{"formula": "RbSc2F7", "sg": "Cmmm", "xc": "PBEsol", "Hill shear modulus [GPa]": 40.79, "Hill-averaged Young's modulus [GPa]": 104.9, "VRH Poisson's ratio": 0.286, "longitudinal sound velocity v_l (polycrystalline) [km s⁻¹]": 6.147, "isotropic aggregate V_S [km s⁻¹]": 3.367, "θ_D from the mean sound velocity [K]": 461.2}
{"formula": "Ba₅SrZrO₈", "sg": "Immm", "xc": "r2SCAN", "Hill shear modulus [GPa]": 43.44, "Hill-averaged Young's modulus [GPa]": 110.7, "energy relative to the composition-weighted average of Sr₆ZrO₈ and Ba₆ZrO₈ in their Fm3̄m forms [meV/atom]": 11.60, "VRH Poisson's ratio": 0.274, "longitudinal sound velocity v_l (polycrystalline) [km s⁻¹]": 5.073, "isotropic aggregate V_S [km s⁻¹]": 2.831}
{"formula": "Al₃BAs₄", "sg": "Cm", "xc": "GFN1-xTB (tight binding)", "Hill shear modulus [GPa]": 25.33, "Hill-averaged Young's modulus [GPa]": 68.76, "VRH Poisson's ratio": 0.357, "theoretical Vickers hardness (H_v, empirical model) [GPa]": 3.825, "longitudinal sound velocity v_l (polycrystalline) [km s⁻¹]": 5.210, "isotropic aggregate V_S [km s⁻¹]": 2.455}
{"formula": "ScAuZnIn", "sg": "F4̄3m", "xc": "PET-OMat-S (machine-learned potential)", "Hill shear modulus [GPa]": 24.98, "Hill-averaged Young's modulus [GPa]": 68.13, "elastic stiffness coefficient c11 [GPa]": 95.71, "elastic stiffness coefficient c12 [GPa]": 76.85, "elastic stiffness coefficient c44 [GPa]": 46.82, "VRH Poisson's ratio": 0.363}
{"formula": "Pt₃Ag₅", "sg": "P4/mmm", "xc": "PET-OMAD-S (machine-learned potential)", "Hill shear modulus [GPa]": 44.81, "Hill-averaged Young's modulus [GPa]": 122.3, "elastic stiffness coefficient c11 [GPa]": 241.4, "elastic stiffness coefficient c12 [GPa]": 91.29, "elastic stiffness coefficient c13 [GPa]": 130.9, "elastic stiffness coefficient c33 [GPa]": 177.3}
{"formula": "MnCu3In4", "sg": "I4/mmm", "xc": "SevenNet-0 (machine-learned potential)", "Hill shear modulus [GPa]": 9.03, "Hill-averaged Young's modulus [GPa]": 26.07, "maximum zone-centre phonon frequency ω_max of the modelled cell [cm^-1]": 192.0, "VRH Poisson's ratio": 0.443}
{"formula": "Ba2Bi2O2Te3", "sg": "C2/m", "xc": "SevenNet-0 (machine-learned potential)", "Hill shear modulus [GPa]": 12.08, "Hill-averaged Young's modulus [GPa]": 31.31, "VRH Poisson's ratio": 0.296, "longitudinal sound velocity v_l (polycrystalline) [km s⁻¹]": 2.532, "isotropic aggregate V_S [km s⁻¹]": 1.363, "θ_D from the mean sound velocity [K]": 143.6}
{"formula": "Ti₄GeN₃", "sg": "P6₃/mmc", "xc": "MACE-MPA-0 (machine-learned potential)", "Hill shear modulus [GPa]": 135.4, "Hill-averaged Young's modulus [GPa]": 335.7, "elastic stiffness coefficient c11 [GPa]": 380.3, "elastic stiffness coefficient c12 [GPa]": 104.0, "elastic stiffness coefficient c13 [GPa]": 146.4, "elastic stiffness coefficient c33 [GPa]": 385.2}
{"formula": "InGaS₂Se", "sg": "Cm", "xc": "PET-OMat-S+D3(BJ) (machine-learned potential)", "Hill shear modulus [GPa]": 18.28, "Hill-averaged Young's modulus [GPa]": 46.19, "VRH Poisson's ratio": 0.263, "longitudinal sound velocity v_l (polycrystalline) [km s⁻¹]": 3.572, "isotropic aggregate V_S [km s⁻¹]": 2.025, "θ_D from the mean sound velocity [K]": 231.1}
{"formula": "MgLiCuSiSTe₃", "sg": "P1", "xc": "PET-OMAD-S+D3(BJ) (machine-learned potential)", "Hill shear modulus [GPa]": 15.88, "Hill-averaged Young's modulus [GPa]": 42.89, "maximum zone-centre phonon frequency ω_max of the modelled cell [cm^-1]": 464.9, "energy relative to the composition-weighted average of MgCu₂SiSTe₃ and MgLi₂SiSTe₃ in their Cm forms [meV/atom]": 2.459, "VRH Poisson's ratio": 0.351, "longitudinal sound velocity v_l (polycrystalline) [km s⁻¹]": 3.893}
{"formula": "Ba₃Ga₄Si₂", "sg": "C2/m", "xc": "PET-OMat-S (machine-learned potential)", "Hill shear modulus [GPa]": 29.48, "Hill-averaged Young's modulus [GPa]": 70.75, "VRH Poisson's ratio": 0.200, "longitudinal sound velocity v_l (polycrystalline) [km s⁻¹]": 4.001, "isotropic aggregate V_S [km s⁻¹]": 2.450, "θ_D from the mean sound velocity [K]": 265.0}
{"formula": "TaTeSe₃", "sg": "Ama2", "xc": "MACE-MPA-0 (machine-learned potential)", "Hill shear modulus [GPa]": 23.47, "Hill-averaged Young's modulus [GPa]": 56.08, "maximum zone-centre phonon frequency ω_max of the modelled cell [cm^-1]": 201.9, "energy relative to the composition-weighted average of TaTe₄ and TaSe₄ in their P4/mcc forms [meV/atom]": 3.922, "VRH Poisson's ratio": 0.195, "longitudinal sound velocity v_l (polycrystalline) [km s⁻¹]": 2.918}
{"formula": "NbFe3Ga2", "sg": "P-3m1", "xc": "MACE-MPA-0 (machine-learned potential)", "Hill shear modulus [GPa]": 63.69, "Hill-averaged Young's modulus [GPa]": 170.1, "elastic stiffness coefficient c11 [GPa]": 309.7, "elastic stiffness coefficient c12 [GPa]": 122.9, "elastic stiffness coefficient c13 [GPa]": 91.93, "elastic stiffness coefficient c33 [GPa]": 314.3}
{"formula": "K4Ag2Au2SeS3", "sg": "Imm2", "xc": "PBEsol", "Hill shear modulus [GPa]": 17.76, "Hill-averaged Young's modulus [GPa]": 46.13, "maximum zone-centre phonon frequency ω_max of the modelled cell [cm^-1]": 278.7, "energy relative to the composition-weighted average of K₂AgAuS₂ and K₂AgAuSe₂ in their P6̄m2 forms [meV/atom]": -0.687, "VRH Poisson's ratio": 0.299, "longitudinal sound velocity v_l (polycrystalline) [km s⁻¹]": 3.441}
{"formula": "Zr₈Sn₃SiGe₄", "sg": "Cm", "xc": "PET-OMat-S (machine-learned potential)", "Hill shear modulus [GPa]": 50.94, "Hill-averaged Young's modulus [GPa]": 132.4, "maximum zone-centre phonon frequency ω_max of the modelled cell [cm^-1]": 330.9, "energy relative to the composition-weighted average of Zr₂SiGe and Zr₂SnGe in their Pmc21 forms [meV/atom]": 3.849, "VRH Poisson's ratio": 0.299, "longitudinal sound velocity v_l (polycrystalline) [km s⁻¹]": 5.000}
{"formula": "MgCd3Se3Te", "sg": "P3m1", "xc": "MACE-MPA-0 (machine-learned potential)", "Hill shear modulus [GPa]": 13.18, "Hill-averaged Young's modulus [GPa]": 35.46, "elastic stiffness coefficient c11 [GPa]": 58.09, "elastic stiffness coefficient c12 [GPa]": 32.29, "elastic stiffness coefficient c13 [GPa]": 25.69, "elastic stiffness coefficient c33 [GPa]": 60.92}